4H-SiC, Na atom occupying a Si lattice site, 4H polytype, quasi-cubic (k) Si site, charge -3, no free-carrier scattering, 1e20 defects/cm³, 300 K, relaxation-time approximation by HSE06 (partly with r2SCAN force constants) + T-matrix and Boltzmann transport (remark: the same calculation in r2SCAN missed its lab check on dopants that give free carriers; the defect's scattering is probably a little low; from a small supercell, whose images affect the defect strongly) → frequency up to which the spectral thermal conductivity integrates to 50% of κ_lat 3.0 THz, phonon mean free path (MFP) at which cumulative κ reaches 50% of the total 1600 nm
diamond cubic Si, substitutional F, charge +1, F relaxed off the site, no free-carrier scattering, 1e20 defects/cm³, 300 K, relaxation-time approximation by r2SCAN + T-matrix and Boltzmann transport (remark: this method missed its lab check on dopants that give free carriers; rough, as an atom is too loosely held to be harmonic) → frequency up to which the spectral thermal conductivity integrates to 50% of κ_lat 2.3 THz, phonon mean free path (MFP) at which cumulative κ reaches 50% of the total 67 nm
cubic BN, interstitial Zn atom, charge +2, no free-carrier scattering, 1e20 defects/cm³, 300 K, relaxation-time approximation by HSE06 (partly with r2SCAN force constants) + T-matrix and Boltzmann transport (remark: the same calculation in r2SCAN missed its lab check on dopants that give free carriers; the defect's scattering is probably a little low; from a small supercell, whose images affect the defect strongly) → frequency up to which the spectral thermal conductivity integrates to 50% of κ_lat 9.4 THz, phonon mean free path (MFP) at which cumulative κ reaches 50% of the total 110 nm
α-Ga2O3, B atom occupying a Ga lattice site, neutral, B relaxed off the site, 1e20 defects/cm³, 300 K, relaxation-time approximation by r2SCAN + T-matrix and Boltzmann transport (remark: this method missed its lab check; the change in the bonds probably reaches beyond the atoms calculated) → frequency up to which the spectral thermal conductivity integrates to 50% of κ_lat 2.4 THz, phonon mean free path (MFP) at which cumulative κ reaches 50% of the total 68 nm
zinc-blende InP, Hf atom occupying an In lattice site, charge +1, no free-carrier scattering, 1e20 defects/cm³, 300 K, relaxation-time approximation by PBEsol (partly with r2SCAN force constants) + T-matrix and Boltzmann transport (remark: the same calculation in r2SCAN missed its lab check on dopants that give free carriers; the defect's scattering is probably a little low) → frequency up to which the spectral thermal conductivity integrates to 50% of κ_lat 1.2 THz, phonon mean free path (MFP) at which cumulative κ reaches 50% of the total 290 nm
alpha-Al2O3 (R-3c, #167), Zr atom occupying an Al lattice site, charge +1, no free-carrier scattering, 1e20 defects/cm³, 300 K, relaxation-time approximation by HSE06 (partly with r2SCAN force constants) + T-matrix and Boltzmann transport (remark: the same calculation in r2SCAN missed its lab check on dopants that give free carriers; the defect's scattering is probably a little low) → frequency up to which the spectral thermal conductivity integrates to 50% of κ_lat 4.5 THz, phonon mean free path (MFP) at which cumulative κ reaches 50% of the total 40 nm
monoclinic HfO2 (P21/c), P on Hf's site, charge +1, P relaxed off the site, no free-carrier scattering, 1e20 defects/cm³, 300 K, relaxation-time approximation by HSE06 (partly with r2SCAN force constants) + T-matrix and Boltzmann transport (remark: the same calculation in r2SCAN missed its lab check on dopants that give free carriers; the defect's scattering is probably a little low; the host's anharmonic force constants fit less well than usual) → frequency up to which the spectral thermal conductivity integrates to 50% of κ_lat 2.1 THz, phonon mean free path (MFP) at which cumulative κ reaches 50% of the total 25 nm
diamond (C), substitutional Se, neutral, 1e20 defects/cm³, 300 K, relaxation-time approximation by r2SCAN + T-matrix and Boltzmann transport (remark: this method missed its lab check) → frequency up to which the spectral thermal conductivity integrates to 50% of κ_lat 9.6 THz, phonon mean free path (MFP) at which cumulative κ reaches 50% of the total 98 nm
wurtzite AlN (P63mc, #186), interstitial Si atom, charge +2, no free-carrier scattering, 1e20 defects/cm³, 300 K, relaxation-time approximation by r2SCAN + T-matrix and Boltzmann transport (remark: this method missed its lab check on dopants that give free carriers; the defect's scattering is probably a little low; rough, as a distortion around the defect is nearly unstable) → frequency up to which the spectral thermal conductivity integrates to 50% of κ_lat 4.4 THz, phonon mean free path (MFP) at which cumulative κ reaches 50% of the total 200 nm
rock-salt MgO, As atom occupying an O lattice site, neutral, 1 unpaired electron, 1e20 defects/cm³, 300 K, relaxation-time approximation by HSE06 (partly with r2SCAN force constants) + T-matrix and Boltzmann transport (remark: the same calculation in r2SCAN missed its lab check; leaves out scattering by the defect's spin or reorientation) → frequency up to which the spectral thermal conductivity integrates to 50% of κ_lat 5.9 THz, phonon mean free path (MFP) at which cumulative κ reaches 50% of the total 24 nm
zinc-blende BP (F-43m, #216), Al atom occupying a B lattice site, neutral, 1e20 defects/cm³, 300 K, relaxation-time approximation by r2SCAN + T-matrix and Boltzmann transport (remark: this method missed its lab check) → frequency up to which the spectral thermal conductivity integrates to 50% of κ_lat 3.6 THz, phonon mean free path (MFP) at which cumulative κ reaches 50% of the total 790 nm
Ge-I, substitutional N, charge -1, no free-carrier scattering, 1e20 defects/cm³, 300 K, relaxation-time approximation by HSE06 (partly with r2SCAN force constants) + T-matrix and Boltzmann transport (remark: the same calculation in r2SCAN missed its lab check on dopants that give free carriers; from a small supercell, whose images affect the defect strongly; the force constants are rough) → frequency up to which the spectral thermal conductivity integrates to 50% of κ_lat 1.1 THz, phonon mean free path (MFP) at which cumulative κ reaches 50% of the total 610 nm
GaInZnO4 (R3m, #160), Sb atom occupying an In lattice site, ordered model, charge +2, no free-carrier scattering, 1e20 defects/cm³, 300 K, relaxation-time approximation by PBEsol (partly with r2SCAN force constants) + T-matrix and Boltzmann transport (remark: the same calculation in r2SCAN missed its lab check on dopants that give free carriers; the defect's scattering is probably a little low; the real, disordered material conducts heat much less well) → frequency up to which the spectral thermal conductivity integrates to 50% of κ_lat 1.6 THz, phonon mean free path (MFP) at which cumulative κ reaches 50% of the total 220 nm
zinc-blende GeSi (F-43m), Pb on Ge's site, ordered model, neutral, 1e20 defects/cm³, 300 K, relaxation-time approximation by r2SCAN + T-matrix and Boltzmann transport (remark: this method missed its lab check; the real, disordered material conducts heat much less well) → frequency up to which the spectral thermal conductivity integrates to 50% of κ_lat 2.2 THz, phonon mean free path (MFP) at which cumulative κ reaches 50% of the total 130 nm
β-Si3N4, Ge atom occupying a Si lattice site, neutral, 1e20 defects/cm³, 300 K, relaxation-time approximation by HSE06 (partly with r2SCAN force constants) + T-matrix and Boltzmann transport (remark: the same calculation in r2SCAN missed its lab check; this method makes the pure crystal's conductivity far too high) → frequency up to which the spectral thermal conductivity integrates to 50% of κ_lat 3.4 THz, phonon mean free path (MFP) at which cumulative κ reaches 50% of the total 370 nm
zinc-blende GaAs (F-43m, #216), W atom occupying a Ga lattice site, charge +1, 2 unpaired electrons, no free-carrier scattering, 1e20 defects/cm³, 300 K, relaxation-time approximation by r2SCAN + T-matrix and Boltzmann transport (remark: this method missed its lab check on dopants that give free carriers; the defect's scattering is probably a little low; leaves out scattering by the defect's spin or reorientation) → frequency up to which the spectral thermal conductivity integrates to 50% of κ_lat 1.5 THz, phonon mean free path (MFP) at which cumulative κ reaches 50% of the total 150 nm
bixbyite In2O3 (Ia-3), Pt on In's site, S6-symmetric In site, charge +1, no free-carrier scattering, 1e20 defects/cm³, 300 K, relaxation-time approximation by PBEsol (partly with r2SCAN force constants) + T-matrix and Boltzmann transport (remark: the same calculation in r2SCAN missed its lab check on dopants that give free carriers; the defect's scattering is probably a little low) → frequency up to which the spectral thermal conductivity integrates to 50% of κ_lat 1.5 THz, phonon mean free path (MFP) at which cumulative κ reaches 50% of the total 120 nm